With PBEsol, we obtain for a (001)-oriented surface of B20 SnRh (5.1 Å film) a surface energy σ of 1.2 J/m2.
Calculations on a (110)-oriented surface of AlCoRhTi in P4mm, tetragonal (4.2 Å film) with revPBE (remark: doubtful: it includes the strain energy of another functional's geometry) yield a surface energy σ of 1.7 J/m2.
Calculations on a (010)-oriented surface of LiC in Immm, orthorhombic (21.7 Å film) with r2SCAN (remark: doubtful: it includes the strain energy of another functional's geometry) yield a surface energy σ of 0.9 J/m2.
With PBEsol, we obtain for a (110)-oriented surface of HfGeTe4 in Cmc2_1, orthorhombic (11.5 Å film) a surface energy σ of 0.6 J/m2.
Calculations on the (110) surface of GeSiO4 in C2221 (15.2 Å film) with MACE-MPA-0 (machine-learned potential) yield a surface energy σ of 0.9 J/m2.
Calculations on the (11-20) surface of Cd2SSe in R-3m (7.9 Å film) with revPBE (remark: doubtful: it includes the strain energy of another functional's geometry) yield a surface energy σ of 0.3 J/m2.
Calculations on a (010)-oriented surface of ordered ZnS0.5Se0.5 in Pmc2_1, orthorhombic (13.7 Å film) with Stillinger-Weber (force field) yield a surface energy σ of 0.9 J/m2.
With PW91, we obtain for a (10-10)-oriented surface of GaAl2B3N3P3 in P31m, trigonal (14.3 Å film) (remark: doubtful: it includes the strain energy of another functional's geometry) a surface energy σ of 1.2 J/m2.